formula, case, functional, remark, "coverage-induced shift of the transition-state energy from its clean-surface value, both relative to the gas phase [eV]"
reaction Ru(chd)(CO)3* → Ru(CO)3* + chd* on Ru(0001) precovered with 7.5 NH per nm², "1.59 nm² cell, chd: 1,3-cyclohexadiene", r²SCAN+rVV10//rev-vdW-DF2, "the same calculation in rev-vdW-DF2 missed its lab check on clean surfaces' barriers; only an estimate, as no saddle converged; the clean surface's value is doubtful", 1.34
formation of CH2OH* and H* from CH3OH* on the Mo(110) slab with Cp preadsorbed at a surface density of 2.3 nm⁻², 1.75 nm² cell, r²SCAN+rVV10//rev-vdW-DF2, the same calculation in rev-vdW-DF2 missed its lab check on clean surfaces' barriers; the clean surface's cell may differ in width, 0.17
reaction AlH3(N(CH3)3)* → AlH3* + N(CH3)3* on Al/Ni-terminated NiAl(110) precovered with 3.7 (Cp) per nm², 1.64 nm² cell, r²SCAN+rVV10//rev-vdW-DF2, "the same calculation in rev-vdW-DF2 missed its lab check on clean surfaces' barriers; only an estimate, as no saddle converged; the clean surface's cell may differ in width; the clean surface's value is doubtful", 1.12
decomposition of adsorbed SiH3Cl to adsorbed SiH3 and adsorbed Cl on silicon-terminated tetragonal MoSi2(112) with 16.9 extra silicon atoms preadsorbed per square nanometer, 1.24 nm² cell, r²SCAN+rVV10//rev-vdW-DF2, the same calculation in rev-vdW-DF2 missed its lab check on clean surfaces' barriers; the layer has a lower arrangement that the search missed; the surface itself rearranges; counts from the reactant's rearranged layer; it binds differently on the clean surface, 0.20